Calculated properties

crystal	space group	system	method	remark	ionization potential (IP) [eV]
BaRuPtO6	P312	(11-20) surface, 10.5 Å film	r2SCAN	-	5.64
MgPSe$_3$	-	$\mathrm{Bi_{Se}}$ defect in a sheet, 1 in 24	rev-vdW-DF2	doubtful	5.43
lapieite (CuNiSbS$_3$)	-	(010)-oriented surface, 7.4 Å film	LDA	-	5.28
(010)-oriented BaCF surface	C2/m, #12	10.8 Å film	mBEEF	-	4.36
MgSn$_4$ZnO$_6$	-	2D slab	HSE03	doubtful	5.47
BaBi2O6	Fddd	(010) surface, 8.1 Å film	PBEsol	-	6.42
(110)-oriented Ba$_2$SrSeO$_6$ surface	Fm$\bar{3}$m, #225	8.8 Å film	mBEEF	-	5.06
LiCl2	P-1	(100) surface, 14.0 Å film	PBEsol	-	6.98
(100)-oriented Li$_2$PbGeSe$_4$ surface	I$\bar{4}$2m, #121	6.8 Å film	r2SCAN	-	6.29
(11$\bar{2}$0)-oriented NaGeBiTe$_3$ surface	P3m1, #156	10.8 Å film	rVV10	-	4.80
(11$\bar{2}$0)-oriented Y$_5$CN$_4$ surface	R$\bar{3}$m, #166	3.4 Å film	HISS	doubtful: the k-points may have missed a band edge, or a crossing of bands	2.78
(001)-oriented Y$_2$HfO$_5$ surface	Cmcm, #63	16.1 Å film	vdW-DF-C09	-	4.32
(100)-oriented GaAlP$_2$ surface	C2/m, #12	19.3 Å film	PBEsol	-	4.74
(010)-oriented Ca$_2$AlGeAs surface	P2$_1$/m, #11	4.2 Å film	r²SCAN+rVV10	-	3.47
(010)-oriented M'-DyTaO$_4$ surface	-	5.4 Å film	EV93	not the ground state	5.71
Ag2Te3S	Cc	(010) surface, 18.1 Å film	HSE06	-	4.58
(010)-oriented LiMgCl$_2$Br surface	P2$_1$/m, #11	9.4 Å film	r2SCAN	-	7.28
(100)-oriented LiCdPSe$_4$ surface	I$\bar{4}$, #82	6.2 Å film	HSE06	-	6.56
(100)-oriented In$_2$GaAl$_2$Sb$_5$ surface	I$\bar{4}$m2, #119	6.7 Å film	HSEsol	-	5.03
(100)-oriented K$_2$CaBr$_4$ surface	C2/m, #12	12.2 Å film	HSE06	-	6.95
HgSbAs	P3m1	(11-20) surface, 9.9 Å film	PBEsol	-	4.22
NiTa2S6	C2/m	sheet, 1 layer	HSE06+D3(BJ)	-	5.90
BaSrZnP2	Cmc21	(100) surface, 4.2 Å film	PBEsol	-	2.48
MgSnSi$_2$O$_6$	R3, #146	2D slab, 1 layer	HSEsol	doubtful	5.27